DFT results

At the HSE06 hybrid DFT level, the (100) surface of Fe3Al [I4/mmm] (4.0 Å film) shows a max. atomic spin moment m$_{s}$ of 3.118 Bohr magnetons. At the DFT-LDA level, TlCrO$_{2}$Cl$_{2}$ [Pmm2] shows a max. atomic spin moment m$_{s}$ of 2.948 Bohr magnetons.